DFT results

At the rev-vdW-DF2 level, RhCp(CO)2 adsorbed on Rh(111) precovered with 1.3 (Cp) per nm² (1.57 nm² surface supercell) (remark: it may split as it lands) shows a nearest-neighbor distance from adsorbate Rh to surface Rh of 2.67 Å, a d(C_ads–Rh_surf), shortest of 1.93 Å, a maximum Rh-C bond length within the adsorbate of 2.34 Å, a r_max(C–C), adsorbate-internal bonds of 1.44 Å and a C–O bond distance in the adsorbate of 1.19 Å.